Calculated properties

| Formula | Symmetry | Method | Result |
|---|---|---|---|
| Rb3BiPu2Se6 | C2/m | r2SCAN+rVV10 | number of electrons in occupied 4p states per Rb atom 6.0; centre of gravity of the occupied Rb 4p states with respect to the top of the valence band -11.34 eV; number of electrons in occupied 6s states per Bi atom 2.0; centre of gravity of the occupied Bi 6s states with respect to the top of the valence band -10.48 eV; number of electrons in occupied 6p states per Bi atom 2.2; number of electrons in occupied 6d states per Pu atom 2.0 |
| Rb2NaGaBi2 | Ibam | r2SCAN+rVV10 | number of electrons in occupied 4p states per Rb atom 6.0; centre of gravity of the occupied Rb 4p states with respect to the top of the valence band -12.24 eV; number of electrons in occupied 4s states per Ga atom 1.2; centre of gravity of the occupied Ga 4s states with respect to the top of the valence band -5.85 eV; number of electrons in occupied 4p states per Ga atom 1.9; number of electrons in occupied 6s states per Bi atom 1.7 |
| Y3MnCo3 | C2/m, no. 12 | r2SCAN meta-GGA | number of electrons in occupied 4d states per Y atom 2.1; mean energy of the filled yttrium 4d states measured from the Fermi level -1.87 eV; number of electrons in occupied 3d states per Mn atom 5.6; mean energy of the filled manganese 3d states measured from the Fermi level -2.65 eV; number of electrons in occupied 3d states per Co atom 7.9; mean energy of the filled cobalt 3d states measured from the Fermi level -1.92 eV |
| Ta2Co | I4/mcm, no. 140 | r2SCAN meta-GGA | number of electrons in occupied 5d states per Ta atom 4.0; mean energy of the filled tantalum 5d states measured from the Fermi level -2.26 eV; number of electrons in occupied 3d states per Co atom 7.8; mean energy of the filled cobalt 3d states measured from the Fermi level -2.19 eV |